{"compound": "AlN(10-10), with one NH2 on each top Al and one H on each top N", "system": "C atom (in C2H5Zn; bonded to 3 H and C) of the adsorbed product of the step N-H* + ZnEt2 → N-ZnEt* + C2H6, coverage 1.08 per nm²", "method": "r2SCAN on r2SCAN+rVV10 geometries", "remark": "the product may have lower forms", "net Bader charge of the carbon atom in the ground state [e]": 0.02, "Bader atomic charge q(C) in the core-hole final state, hole charge counted [e]": -1.10, "extra electrons in the adsorbate's Bader volumes with the core hole relative to the ground state (overestimate of charge transfer)": 0.14}
{"compound": "amorphous HfO₂ layer between (001)-oriented Ti₃AlC electrodes", "system": "O atom (bonded to 4 Hf at 2.02 to 2.56 Å; 3.6 Å from the defect's centre; 3.3 Å into the amorphous HfO2 from the electrode's outer plane) at an O vacancy (3.8 Å into the amorphous HfO2 from the electrode's outer plane) in a stack", "method": "LAK ΔSCF on r2SCAN geometries", "remark": "atoms' shifts narrowly missed their lab check; one small model of the interface; the stack's own moments are left out; the oxide's binding energies are probably too high", "O 1s BE (vs. E_F, calibrated to one measured line) [eV]": 531.24}
{"compound": "unsupported (010) thin film of β-phase (C2/m) Ga₂O₃ with a thickness of 7 cation layers", "system": "indexed on a 12.2 × 3.0 × 5.8 Å cell, bare", "method": "r2SCAN+rVV10", "remark": "the same calculation in HSE06 missed its lab check; the k-mesh can miss a band edge", "ionization energy from the bulk VBM averaged over both surfaces [eV]": 8.46}
{"compound": "corundum (Al₂O₃)", "system": "Bi dopant on an Al site, charge +2, no free-carrier scattering, 1e20 defects/cm³, 300 K, relaxation-time approximation", "method": "r2SCAN + T-matrix and Boltzmann transport", "remark": "this method missed its lab check on dopants that give free carriers; the defect's scattering is probably a little low; may not be converged in the phonon mesh", "phonon frequency f_50 at 50% of the accumulated κ_ph [THz]": 5.5, "phonon mean free path at 50% cumulative thermal conductivity [nm]": 26}
{"compound": "SiH₃CH₃* dissociation to SiH₂CH₃* and H* on the Co/Si-terminated CoSi(100) surface at a preadsorbed CH₂CHCH₂ coverage of 3.4 nm⁻²", "system": "1.17 nm² cell", "method": "harmonic transition-state theory on r2SCAN+rVV10//rev-vdW-DF2", "remark": "the same calculation in rev-vdW-DF2 missed its lab check on clean surfaces' barriers; the barrier may be too high, as the path starts above the reactants' lowest state; the layer rearranges into a higher form than its reference, and a lower one may exist; the slab's lower magnetic state isn't used", "base-10 logarithm of the reaction probability per incident gas molecule at 300 °C, if not blocked by the layer": 0.0}
{"compound": "gas-phase dissociative ionization e⁻ + Zr(iPr)Cl3 → Zr(iPr)Cl2⁺ + Cl + 2 e⁻", "method": "CCSD(T)//ωB97X-D3(BJ)", "remark": "not checked against measurements", "thermochemical threshold E_th(0 K) [eV]": 11.66}
{"compound": "bare W(110) surface", "system": "ordered monolayer of the alcohol C10H5F17O (R-OH → RO* + ½ H2, R = 1H,1H,2H,2H-perfluorodecyl), 2.83 molecules per nm², 1 per cell", "method": "optB88-vdW on rev-vdW-DF2 geometries", "remark": "this kind of calculation missed its lab check; such changes were mostly too negative; noisy by about 0.05 eV", "work function change upon coating [eV]": -0.74}
{"compound": "α-quartz SiO₂(101̄0) at 7.6 vicinal silanol groups/nm²", "system": "etch step (*O)SiF3 + HF(g) + NH3(g) → *OH + NH3(g) + SiF4(g) (HF breaking the last Si-O back bond, with NH3 as the proton's relay; once the site has reacted with 2 HF), 1.31 nm² cell", "method": "HSE06-D3(BJ)//r2SCAN+rVV10 with a CCSD(T) cluster correction", "remark": "not checked against measurements; a better way to the gas may need less", "energy cost of releasing both volatile products from the surface into the gas phase [eV]": 0.95}